PBE run on ordered PdGe₀.₅Si₀.₅(1 0 0) surface in Pmn2₁, orthorhombic, 3.5 Å thin film finished: density of states within about 0.2 eV of the Fermi energy = 0.405 states/eV per atom
PBE run on fcc Ag finished: density of states within about 0.2 eV of the Fermi energy = 0.274 states/eV per atom, Fermi velocity averaged over the Fermi surface = 13.92 10⁵ m/s
PBEsol run on NiAs-type SnCu(101̄0) surface, 14.2 Å thin film (remark: doubtful) finished: density of states within about 0.2 eV of the Fermi energy = 0.366 states/eV per atom
LDA run on HfZr₂CN₂(101̄0) surface in P3̄m1, trigonal, 11.2 Å thin film finished: density of states within about 0.2 eV of the Fermi energy = 0.333 states/eV per atom
r²SCAN+rVV10 run on FeTi2S4 in C2/m, (001) surface, 5.0 Å film (remark: doubtful) finished: density of states within about 0.2 eV of the Fermi energy = 0.587 states/eV per atom
LDA run on rhombohedral Sb(0001) surface, 18.4 Å thin film finished: density of states within about 0.2 eV of the Fermi energy = 0.122 states/eV per atom
PBE run on TiAl₂, (001) film, thickness: approx. 12 Å finished: density of states within about 0.2 eV of the Fermi energy = 0.471 states/eV per atom
PBEsol run on WGe₂(0 0 1) surface in I4/mmm, tetragonal, 16.6 Å thin film finished: density of states within about 0.2 eV of the Fermi energy = 0.658 states/eV per atom
PBEsol run on ordered PtS₀.₅SeTe₀.₅(0 1 0) surface in Cm, monoclinic, 5.7 Å thin film finished: density of states within about 0.2 eV of the Fermi energy = 0.421 states/eV per atom
LDA run on SnCdTe₂(112̄0) surface in R3̄m, rhombohedral, 8.6 Å thin film finished: density of states within about 0.2 eV of the Fermi energy = 0.135 states/eV per atom
r2SCAN run on NbSi2, (0001) film, about 9 Å thick finished: density of states within about 0.2 eV of the Fermi energy = 0.720 states/eV per atom
vdW-DF-cx run on Ag₂Cd in Immm, orthorhombic finished: density of states within about 0.2 eV of the Fermi energy = 0.303 states/eV per atom
PBEsol run on AgMg3, (0001) film, about 12 Å thick, with Li for the outermost Ag (remark: doubtful) finished: density of states within about 0.2 eV of the Fermi energy = 0.460 states/eV per atom
PBE run on CuNiTe₂(101̄0) surface in P3̄m1, trigonal, 3.6 Å thin film finished: density of states within about 0.2 eV of the Fermi energy = 0.742 states/eV per atom
rev-vdW-DF2 run on HfPdBi(1 1 0) surface in I4mm, tetragonal, 7.2 Å thin film finished: density of states within about 0.2 eV of the Fermi energy = 0.881 states/eV per atom
rev-vdW-DF2 run on PbSi4C4Sn in R3m (remark: doubtful) finished: density of states within about 0.2 eV of the Fermi energy = 0.140 states/eV per atom